* HfTiMnRh [P4mm]: r2SCAN a 3.102 angstrom, c-axis lattice parameter 6.249 angstrom, calculated density 10.61 g/cc, mean distance to the closest neighbouring atom 2.648 angstrom, minimum distance between any two atoms 2.591 angstrom
* CaMg₆Cu₆ [C2/m]: r2SCAN a 10.54 angstrom, length of lattice vector b 9.144 angstrom, c-axis lattice parameter 5.165 angstrom
* D019 WCo₃ [P6₃/mmc]: r2SCAN a 5.053 angstrom, c-axis lattice parameter 4.111 angstrom [experiment: a = 5.12, c = 4.12 Å (DO19)]
* ZnIn₆SiN₈ [P4̄2m]: r2SCAN a 4.836 angstrom, c-axis lattice parameter 9.683 angstrom
* CsBi₂Br₇ [P1̄], lead at the bismuth position (site 2 of 2), 1 in 8: HSE06 a 7.859 angstrom, length of lattice vector b 9.930 angstrom, c-axis lattice parameter 10.75 angstrom, ⟨d⟩ from the doped site to its 6 NNs 2.889 angstrom, volume change per atom -0.203 %
* CsCl-type MnPd, silicon at the palladium position, 1 in 16: r2SCAN a 3.105 angstrom, ⟨d⟩ from the doped site to its 8 NNs 2.669 angstrom, volume change per atom -0.339 %
* HfWN₂ [P6̄]: r2SCAN a 5.231 angstrom, c-axis lattice parameter 5.826 angstrom, calculated density 14.08 g/cc, mean distance to the closest neighbouring atom 2.091 angstrom, mean Hf–neighbor distance (3 nearest neighbors) 2.166 angstrom
* Sc3Ni2Ga [P4/mmm]: r2SCAN a 3.201 angstrom, c-axis lattice parameter 9.736 angstrom
* TaMn₂Ge [P4/mmm]: PBEsol a 4.086 angstrom, c-axis lattice parameter 3.069 angstrom
* W2Si [Fddd]: r2SCAN a 4.861 angstrom, length of lattice vector b 8.452 angstrom, c-axis lattice parameter 16.83 angstrom, calculated density 15.21 g/cc, mean distance to the closest neighbouring atom 2.504 angstrom, minimum distance between any two atoms 2.438 angstrom
* La₂Au₃Ag [Fmmm], cadmium at the gold position (site 1 of 2), 1 in 18: r2SCAN a 7.415 angstrom, length of lattice vector b 9.522 angstrom, c-axis lattice parameter 16.58 angstrom, ⟨d⟩ from the doped site to its 3 NNs 2.725 angstrom, volume change per atom 0.125 %
* SrPdNiSb₂ [P4/nmm]: r2SCAN a 4.554 angstrom, c-axis lattice parameter 10.72 angstrom
* GeSiCSn [Pmc21], Sb substituting for Sn, 1 in 8: r2SCAN a 3.764 angstrom, length of lattice vector b 6.524 angstrom, c-axis lattice parameter 5.948 angstrom, ⟨d⟩ from the doped site to its 2 NNs 2.272 angstrom, volume change per atom 0.684 %
* LiNbO3-type ZnGeO₃ [R3c], tellurium at the zinc position, 1 in 8: HSE06 a 5.077 angstrom, c-axis lattice parameter 13.77 angstrom, ⟨d⟩ from the doped site to its 3 NNs 2.071 angstrom, volume change per atom 8.232 %
* AgHg₂BS₄ [Pmn2₁], indium at the mercury position, 1 in 8: r2SCAN a 7.811 angstrom, length of lattice vector b 6.623 angstrom, c-axis lattice parameter 6.509 angstrom, ⟨d⟩ from the doped site to its 4 NNs 2.538 angstrom, volume change per atom 1.089 %
* anti-ThCr2Si2-type La₂BiO₂, titanium at the lanthanum position, 1 in 10: r2SCAN a 4.036 angstrom, c-axis lattice parameter 13.92 angstrom, ⟨d⟩ from the doped site to its 4 NNs 1.936 angstrom, volume change per atom -4.124 %